AgF4K3 [I4/mmm] by r2SCAN -> heat of formation -2.47 eV atom⁻¹
Cs2Hg3Br8 [Cm] by r²SCAN+rVV10 -> heat of formation -1.01 eV atom⁻¹
AuIrZn2 [P4/mmm] by r2SCAN -> heat of formation -0.24 eV atom⁻¹
TiIrSn [Cm] by r2SCAN -> heat of formation -0.73 eV atom⁻¹
Bi2OSrTi2 [P4/mmm] by r2SCAN -> heat of formation -1.36 eV atom⁻¹
GaLaO4Sr [Cmcm] by r2SCAN -> heat of formation -2.98 eV atom⁻¹
Br3ClGe [Pmn21] by r²SCAN+rVV10 -> heat of formation -0.78 eV atom⁻¹
ordered AgTe0.5Se1.5 [Cc] by r²SCAN+rVV10 -> heat of formation -0.08 eV atom⁻¹
FeCo3Ni8 [P-31m] by r2SCAN -> heat of formation -0.02 eV atom⁻¹
AgGeLi4 [Cmcm] by r2SCAN -> heat of formation -0.28 eV atom⁻¹
N2Sn5Sr6 [Pmmn] by r2SCAN -> heat of formation -0.73 eV atom⁻¹
BaNp2S4 [Cmcm] by r²SCAN+rVV10 -> heat of formation -2.20 eV atom⁻¹
Sr3Ni2PuO9 [P-3m1] by r²SCAN+U -> heat of formation -2.45 eV atom⁻¹
Co2MgO8P2 [C2/c] by r²SCAN+U -> heat of formation -2.30 eV atom⁻¹
NiO9P2Te [Pnma] by r²SCAN+U -> heat of formation -1.79 eV atom⁻¹
BaO4Te [Pbcn] by r2SCAN -> heat of formation -1.95 eV atom⁻¹
PdSi3Y [I4mm] by r2SCAN -> heat of formation -0.61 eV atom⁻¹
Ba2O6SnV [I4/mmm] by r²SCAN+U -> heat of formation -2.70 eV atom⁻¹
LaLi3P2 [P-3m1] by r2SCAN -> heat of formation -1.16 eV atom⁻¹
Cu2HfZn10 [Fmmm] by r2SCAN -> heat of formation -0.14 eV atom⁻¹
InIr2La8 [C2/m] by r2SCAN -> heat of formation -0.44 eV atom⁻¹
Gd2Cu2O2TeSe [P4mm] by r2SCAN -> heat of formation -2.06 eV atom⁻¹
Co2IrPd [R-3m] by r2SCAN -> heat of formation 0.08 eV atom⁻¹
CuNSr2 [Cmcm] by r2SCAN -> heat of formation -0.35 eV atom⁻¹
Au8Ga4La [I4/mmm] by r2SCAN -> heat of formation -0.33 eV atom⁻¹
Tl2LaPrS4 [P2/m] by r²SCAN+rVV10 -> heat of formation -1.70 eV atom⁻¹
KCuMgCl5 [C2/c] by r²SCAN+U+rVV10 -> heat of formation -1.61 eV atom⁻¹
Cu10HfY [Pmmm] by r2SCAN -> heat of formation -0.11 eV atom⁻¹
Ge2Ta3 [P4/mbm] by r2SCAN -> heat of formation -0.33 eV atom⁻¹
BiBr6Dy [C2] by r²SCAN+rVV10 -> heat of formation -1.47 eV atom⁻¹
O2Zr [Pnma] by r2SCAN -> heat of formation -3.71 eV atom⁻¹ [experimental value: O2Zr (monoclinic, P21/c): formation enthalpy = -1080 kJ/mol, or -3.73 eV/atom (298 K)]
In2Pd3Zn [P4/mmm] by r2SCAN -> heat of formation -0.56 eV atom⁻¹